CdHgS2 (R3m), As substituting for S (next to 1 Cd and 3 Hg), 1 in 14 | PBE+D3(BJ) (remark: doubtful: it includes the strain energy of another functional's geometry) | substitution energy: 1.78 eV
ordered LiTa₀.₅Nb₀.₅O₃ (R3, No. 146), Mo atom occupying a Ta lattice site, 1 in 4 | WC (remark: doubtful: it includes the strain energy of another functional's geometry) | substitution energy: 3.94 eV
chalcopyrite magnesium germanium phosphide, Al atom occupying a Ge lattice site, 1 in 8 | DFT-r2SCAN | substitution energy: -0.06 eV
CoCuSi2 (Pmc21), Ni substituting for Co, 1 in 8 | r²SCAN+rVV10 (remark: doubtful: it includes the strain energy of another functional's geometry) | substitution energy: 0.08 eV
galaxite (manganese aluminum oxide), Bi atom occupying a Mn lattice site, 1 in 8 | r²SCAN+rVV10 | substitution energy: 6.56 eV
cubic rhenium trioxide, W atom occupying a Re lattice site, 1 in 8 | DFT-r2SCAN (remark: doubtful) | substitution energy: -2.23 eV
ordered Sc₀.₅Ga₀.₅N (R3̄m, No. 166), Zn atom occupying a Ga lattice site, under +1% of biaxial strain in the (0001) plane ({111} on the underlying cubic axes), 1 in 7 | MACE-MPA-0 (machine-learned potential) | substitution energy: 0.13 eV
ZrCuSi2 (P4/nmm), Ga substituting for Si (8-fold site), 1 in 16 | DFT-PBEsol | substitution energy: 0.50 eV
NiAs-type MnSe (P63/mmc), Ag substituting for Mn, 1 in 18 | MACE-MPA-0 (machine-learned potential) | substitution energy: 0.20 eV
B2 nickel monoaluminide, Mn atom occupying an Al lattice site, 1 in 16 | MACE-MPA-0 (machine-learned potential) | substitution energy: 1.03 eV
Bi1 Sb3 Se6, Cd atom occupying a Sb lattice site (site 1 of 3) in a sheet, 1 in 6 | DFT-PBEsol (remark: doubtful) | substitution energy: 0.03 eV
WMoS4 (P-3m1), P substituting for S (site 3 of 4), 1 in 32 | r²SCAN+D3(BJ) | substitution energy: 1.94 eV
Si4 Ta1 Ti1 (F222, No. 22), Sc atom occupying a Ti lattice site, 1 in 6 | r²SCAN+D3(BJ)-ATM (remark: doubtful: it includes the strain energy of another functional's geometry) | substitution energy: 0.56 eV
hcp yttrium (P6₃/mmc, No. 194), La at a substitutional site, 1 in 36 | PET-OMat-S (machine-learned potential) | substitution energy: 0.08 eV
chalcopyrite CdGeP2 (I-42d), In substituting for Cd, 1 in 8 | PBE+D3 (remark: doubtful: it includes the strain energy of another functional's geometry) | substitution energy: 0.64 eV
Pt2 Th1 (Fd3̄m, No. 227), Sr atom occupying a Th lattice site, 1 in 8 | DFT-r2SCAN | substitution energy: 0.16 eV